Calculated properties

tetragonal Ba5Sr4Ca4 (I4/m) was studied in r2SCAN+rVV10, where its density equals 2.78 g/cm³, its energy above competing phases equals 20 meV/atom, its cohesive energy equals 2.13 eV/atom and its states at Fermi level equals 0.64 per eV per atom.
Within DFT (r2SCAN), cubic Hf3SiO8 (P-43m) is found to have a density of 9.20 g/cm³, an energy above competing phases of 69 meV/atom and a cohesive energy of 7.43 eV/atom.
Within r2SCAN+rVV10, orthorhombic La6ZnSb15 (Imm2) is found to have a density of 6.88 g/cm³, an energy above competing phases of -2 meV/atom, a cohesive energy of 4.01 eV/atom and a states at Fermi level of 0.27 per eV per atom.
Within DFT (r2SCAN), tetragonal FeNi (I41/amd) is found to have a density of 8.44 g/cm³, an energy above competing phases of 47 meV/atom, a cohesive energy of 4.72 eV/atom and a states at Fermi level of 0.83 per eV per atom. In experiments on FeNi (tetrataenite, P4/mmm), the density is 8.28 g/cm³.
orthorhombic MgAuZn2 (Cmcm) was studied in DFT (r2SCAN), where its density equals 8.41 g/cm³, its energy above competing phases equals 41 meV/atom, its cohesive energy equals 2.29 eV/atom and its states at Fermi level equals 0.30 per eV per atom.
Within r2SCAN+U, holmium orthoferrite (HoFeO3) is found to have a density of 8.01 g/cm³ and an energy above competing phases of -16 meV/atom. In experiments on it, the density is 7.956 g/cm³ (single crystal, X-ray density, X-ray diffraction).
monoclinic Mg3Rh4B2 (P2/m) was studied in DFT (r2SCAN), where its density equals 7.19 g/cm³, its energy above competing phases equals 23 meV/atom, its cohesive energy equals 4.93 eV/atom and its states at Fermi level equals 0.30 per eV per atom.
Within DFT (r2SCAN), orthorhombic Ho3TaO7 (C2221) is found to have a density of 9.09 g/cm³ and an energy above competing phases of -6 meV/atom.
Within r2SCAN+rVV10, monoclinic K8Pb3SnCl16 (C2/m) is found to have a density of 3.16 g/cm³, an energy above competing phases of 15 meV/atom and a cohesive energy of 3.38 eV/atom.
Within DFT (r2SCAN), Hg2ZnTe3 (Cc) is found to have a density of 7.14 g/cm³, an energy above competing phases of 6 meV/atom and a cohesive energy of 1.85 eV/atom.
Co3GaC (Pm-3m) was studied in DFT (r2SCAN), where its density equals 8.29 g/cm³, its energy above competing phases equals 101 meV/atom, its cohesive energy equals 4.90 eV/atom and its states at Fermi level equals 0.36 per eV per atom.
Within DFT (r2SCAN), tetragonal TlCu4Se3 (P4/mmm) is found to have a density of 7.44 g/cm³, an energy above competing phases of 18 meV/atom, a cohesive energy of 3.40 eV/atom and a states at Fermi level of 0.35 per eV per atom.